First-principles data

The neutral V_Mg defect in tetragonal Mg₂Rh in I4/mmm, No. 139 (27-site supercell) was studied in SG4, where its density of states within about 0.4 eV of the Fermi energy equals 0.396 states/eV per atom.